Calculated properties

According to r²SCAN, Th3As5S [C2/m] has a bulk modulus K of 95 GPa.

At the r²SCAN level, Pt2FeGa [I4/mmm] shows a bulk modulus K of 210 GPa.

At the r²SCAN level, pyroxene CaZnGe2O6 shows a bulk modulus K of 108 GPa.

At the r2SCAN+rVV10 level, NaAlGeSe4 [I222] shows a bulk modulus K of 23 GPa.

At the r²SCAN level, La2Ir3Al9 [Cmcm] shows a bulk modulus K of 130 GPa.

At the r2SCAN+rVV10 level, CsNd12Co12Si12 [Cmmm] shows a bulk modulus K of 28 GPa.

At the r2SCAN+rVV10 level, Tl5Cu4Sc10S20 [P2/m] shows a bulk modulus K of 54 GPa.

At the r2SCAN+rVV10 level, CsBa6HfRu4O18 [R3m] shows a bulk modulus K of 73 GPa.

At the r²SCAN level, Pd5S [I4/m] shows a bulk modulus K of 147 GPa.

At the r²SCAN level, Mn2GeO6 [Pmma] shows a bulk modulus K of 255 GPa.

According to r²SCAN, La2YThN4 [R-3m] has a bulk modulus K of 148 GPa.

At the r²SCAN level, SmOsGe [I4/mmm] shows a bulk modulus K of 91 GPa.

At the r²SCAN level, Y2Zr4O11 [Cm] shows a bulk modulus K of 208 GPa.

According to r2SCAN+rVV10, Sc3InN2 [P6_3/mmc] has a bulk modulus K of 133 GPa.

According to r2SCAN+rVV10, Tl2BaCa6Sn2As2Se7 [P-3m1] has a bulk modulus K of 38 GPa.

At the r²SCAN level, BaPdPt2 [C2/m] shows a bulk modulus K of 113 GPa.